First-principles data

In2Li3Se4F (No. 166) by r²SCAN -> calculated energy gap 1.53 eV
Au3CuPt2La3 (No. 189) by r²SCAN -> calculated energy gap 0.00 eV